DFT results

HSE06 ΔSCF on r²SCAN geometries gives an Au interstitial defect (Au_i) in GaAs (charge +1, atom: As with 4 Ga at 2.45 to 2.67 Å and 1 Au at 2.55 Å, 2.5 Å from the defect) (remark: such values missed their lab check; one k-point can split like atoms by about 0.3 eV) an As 3d core-electron binding energy shift (ΔCEBE) relative to the pristine lattice of 0.28 eV.
r²SCAN with HSE06 band edges gives a P-for-Ga substitution (P_Ga) in luzonite-type Ga3AlAs4 (atomically ordered alloy) a (+1/+2) CTL above the VBM of 0.62 eV, a (+1/+2) CTL below the CBM of 1.05 eV, a (0/+1) CTL above the VBM of 0.99 eV and a (0/+1) CTL below the CBM of 0.68 eV.